We ran DFT (PBEsol) on a (110) slab of NbVO4 (niobium vanadium oxide) (space group #109) (9.4-Å-thick slab) and found that its density of states within about 0.2 eV of the Fermi energy is 0.421 states/eV per atom, its spin polarisation in the vicinity of the Fermi level is 88.23 % and its highest spin magnetic moment among all atomic sites is 1.386 Bohr magnetons. When B2 MnV is calculated with DFT (PBE), the density of states within about 0.2 eV of the Fermi energy is 0.356 states/eV per atom and the avg. Fermi velocity v_F is 5.090 10⁵ m/s. When a (001) slab of Au4Cu intermetallic (space group #12) (5.8-Å-thick slab) is calculated with DFT (PBE), the density of states within about 0.2 eV of the Fermi energy is 0.299 states/eV per atom. We ran r2SCAN meta-GGA on a (010) slab of ZrRuSi2 (zirconium ruthenium silicide) (space group #26) (7.1-Å-thick slab) and found that its density of states within about 0.2 eV of the Fermi energy is 0.696 states/eV per atom. When C4MoSi3 (space group #156) is calculated with r2SCAN meta-GGA, the density of states within about 0.2 eV of the Fermi energy is 0.234 states/eV per atom. When a (11-20) slab of FePdSi4 (iron palladium silicide) (space group #166) (7.5-Å-thick slab) is calculated with r2SCAN+rVV10, the density of states within about 0.2 eV of the Fermi energy is 0.491 states/eV per atom. When a (10-10) slab of PtCrSb2 (platinum chromium antimonide) (space group #164) (10.7-Å-thick slab) is calculated with DFT (PBEsol), the density of states within about 0.2 eV of the Fermi energy is 0.499 states/eV per atom, the spin polarisation in the vicinity of the Fermi level is 26.62 % and the highest spin magnetic moment among all atomic sites is 3.001 Bohr magnetons. When the CGe4Si3Sn2(010) surface (space group #44) (7.9-Å-thick slab) is calculated with DFT (PBEsol), the density of states within about 0.2 eV of the Fermi energy is 0.367 states/eV per atom. When the titanium monosilicide(010) surface (space group #65) (8.2-Å-thick slab) is calculated with DFT (PBEsol), the density of states within about 0.2 eV of the Fermi energy is 0.858 states/eV per atom. When a (100) slab of TaTiRu2 intermetallic (space group #51) (8.8-Å-thick slab) is calculated with DFT-LDA, the density of states within about 0.2 eV of the Fermi energy is 0.620 states/eV per atom. When CInZr2 MAX phase is calculated with r2SCAN meta-GGA, the density of states within about 0.2 eV of the Fermi energy is 0.256 states/eV per atom. We ran r2SCAN+SOC on a (110) film of RuAl (about 11 Å thick) and found that its density of states within about 0.2 eV of the Fermi energy is 0.944 states/eV per atom. We ran r2SCAN meta-GGA on a (100) film of IrSi (about 8 Å thick, with C for the outermost Si) (remark: doubtful) and found that its density of states within about 0.2 eV of the Fermi energy is 0.294 states/eV per atom. When the MnP-type chromium phosphide(001) surface (11.9-Å-thick slab) is calculated with DFT (PBEsol) (remark: doubtful), the density of states within about 0.2 eV of the Fermi energy is 1.095 states/eV per atom. When the (11-20) surface of WCr2P3 (space group P-6m2) (9.3 Å film) is calculated with DFT (PBE) (remark: doubtful), the density of states within about 0.2 eV of the Fermi energy is 1.080 states/eV per atom. When FeNiB2 (iron nickel boride) (space group #38) is calculated with DFT (PBE), the density of states within about 0.2 eV of the Fermi energy is 0.449 states/eV per atom, the avg. Fermi velocity v_F is 2.866 10⁵ m/s, the spin polarisation in the vicinity of the Fermi level is 6.74 % and the highest spin magnetic moment among all atomic sites is 0.788 Bohr magnetons. We ran DFT-LDA on the dinickel boride(100) surface (space group #140) (9.8-Å-thick slab) and found that its density of states within about 0.2 eV of the Fermi energy is 0.695 states/eV per atom. When a (100) slab of AgCuIn4 intermetallic (space group #97) (6.8-Å-thick slab) is calculated with r2SCAN meta-GGA (remark: doubtful), the density of states within about 0.2 eV of the Fermi energy is 0.418 states/eV per atom. We ran DFT (PBE) on AsCdPSn (space group #160) and found that its density of states within about 0.2 eV of the Fermi energy is 0.231 states/eV per atom and its avg. Fermi velocity v_F is 3.628 10⁵ m/s. We ran DFT (PBEsol) on a (11-20) slab of MoRu intermetallic (space group #187) (8.2-Å-thick slab) and found that its density of states within about 0.2 eV of the Fermi energy is 0.957 states/eV per atom. When the (11-20) surface of MgY2C2 (space group P-6m2) (5.6 Å film) is calculated with DFT-LDA, the density of states within about 0.2 eV of the Fermi energy is 0.539 states/eV per atom. We ran DFT (PBEsol) on the (010) surface of Rh2SiGe (space group Pmc21) (12.9 Å film) and found that its density of states within about 0.2 eV of the Fermi energy is 0.343 states/eV per atom. When Hf2Se3Te (space group #8) is calculated with optB88-vdW (remark: doubtful), the density of states within about 0.2 eV of the Fermi energy is 0.104 states/eV per atom. We ran r2SCAN meta-GGA on the (110) surface of RuNiAl2 (space group P4/mmm) (12.6 Å film) and found that its density of states within about 0.2 eV of the Fermi energy is 0.443 states/eV per atom.